Q: What does r2SCAN, with a core hole give for AlRh2Li5Si2 [No. 160] (element: Al)?
A: The average Al 2p3/2 binding energy (core-hole method) is 72.55 eV and the largest Al 2p3/2 core-level shift between any two sites is 0.00 eV.